First-principles data

With r²SCAN, we obtain for the orthorhombic HfZr3N2(013) surface (No. 38) a γ_surf of 2.05 J/m2.

With GGA-PBEsol, we obtain for orthorhombic Sc2ZrCo (No. 62) a V/N of 19.4 Å³/atom.

Calculations on triclinic Bi2FeGaO6 (No. 1) with HSE06, on the structure from r2SCAN+U, of the electrons alone, at long wavelengths yield a n of 2.267 and an optical anisotropy Δn of 0.160.

Calculations on monoclinic Pd6Ag3Ge (No. 12) with r²SCAN yield a median-to-maximum ratio of the plasma frequencies along the three principal axes of 0.92, an integrated solar absorptance A_sol of an optically flat surface of 36 %, a visible light transmittance of a film 10 nm thick of 28 %, a localised surface plasmon Q factor (−ε1/ε2) for 633 nm light of 0.39, a reflectance R at λ = 633 nm of 60 % and a difference in reflectivity between polarization directions at a wavelength of 633 nm of 5 points.